HSE06 on r2SCAN geometries run on amorphous InGaZnO4 of low density (4.75 g/cm³), Ga atom (bonded to 4 O; 3.48 Å from the defect) at interstitial H (charge +1; as a hydroxyl; nearest metals Zn at 2.4 Å, Ga at 2.5 Å, Zn at 2.7 Å, Zn at 3.3 Å and Zn at 3.3 Å) (remark: such values missed their lab check; a learned potential made the glass; includes a lasting rearrangement of the glass) finished: quadrupole coupling C_Q of ⁷¹Ga = -24.3 MHz
LAK on r2SCAN geometries run on a-In-Ga-O (cation ratio In:Ga = 1:5), Ga atom (bonded to 4 O; 3.11 Å from the defect) at interstitial H (charge -1; as H on metal; nearest metals Ga at 1.7 Å, In at 2.0 Å, Ga at 3.1 Å, Ga at 3.2 Å and Ga at 3.2 Å) (remark: such values missed their lab check; a learned potential made the glass; usually not the lowest form at this charge; includes a lasting rearrangement of the glass) finished: quadrupole coupling C_Q of ⁷¹Ga = 19.2 MHz
r²SCAN run on a-In–Ga–Zn–O with cation ratio In:Ga:Zn = 1:2:1, Ga atom (bonded to 4 O; to 5 O without the defect; 2.94 Å from the defect) at interstitial H (charge +1; as a hydroxyl; nearest metals Zn at 2.4 Å, In at 2.6 Å, In at 2.6 Å, Ga at 2.9 Å and Ga at 3.0 Å) (remark: such values missed their lab check; a learned potential made the glass) finished: quadrupole coupling C_Q of ⁷¹Ga = 5.9 MHz, field-gradient asymmetry η = 0.65
r²SCAN run on amorphous Ga2O3, Ga atom (bonded to 4 O; to 5 O without the defect; 2.23 Å from the defect) at an O vacancy holding one H (charge +1; as H on metal; the missing O was bonded to 4 Ga; nearest metals Ga at 1.8 Å, Ga at 2.1 Å, Ga at 2.2 Å, Ga at 2.3 Å and Ga at 3.4 Å) (remark: such values missed their lab check; a learned potential made the glass) finished: quadrupole coupling C_Q of ⁷¹Ga = -16.9 MHz, field-gradient asymmetry η = 0.58
HSE06 on r2SCAN geometries run on a-In–Ga–Zn–O with cation ratio In:Ga:Zn = 1:1:4, Ga atom (bonded to 4 O at 1.78 to 1.87 Å), defect-free, quenched sample 4 (remark: such values missed their lab check; a learned potential made the glass) finished: quadrupole coupling C_Q of ⁷¹Ga = -17.7 MHz
r2SCAN with semicore states run on a-In-Ga-O (cation ratio In:Ga = 1:1), Ga atom (bonded to 6 O at 1.86 to 2.15 Å), defect-free, quenched sample 3 (remark: such values missed their lab check; a learned potential made the glass) finished: quadrupole coupling C_Q of ⁷¹Ga = -24.7 MHz
HSE06 on r2SCAN geometries run on a-In–Ga–Zn–O with cation ratio In:Ga:Zn = 3:2:1, Ga atom (neighbours O at 1.84, 1.84 and 1.88 Å; H at 1.59 Å; nearest metal Ga at 3.00 Å; 1.59 Å from the defect) at an O vacancy holding two H (charge 0; as two H on metals; the missing O was bonded to 2 In, 1 Ga and 1 Zn; nearest metals Zn at 1.9 Å, Ga at 2.1 Å, In at 2.5 Å, In at 3.1 Å and In at 3.6 Å) (remark: such values missed their lab check; a learned potential made the glass) finished: quadrupole coupling C_Q of ⁷¹Ga = 26.2 MHz, field-gradient asymmetry η = 0.28